{"formula": "Ti3Re8Al", "sg": "P3m1, No. 156", "case": "(0001) plane strained biaxially by -3%", "xc": "GGA-PBEsol", "strain-induced change in total energy [meV atom⁻¹]": 40.88, "mean in-plane normal stress in the tension-positive convention [GPa]": -14.46}
{"formula": "orthorhombic MnCoSi", "sg": "Pnma", "case": "+2% biaxial strain in the (001) plane", "xc": "r²SCAN", "magnetic moment [μ_B/atom]": 1.32}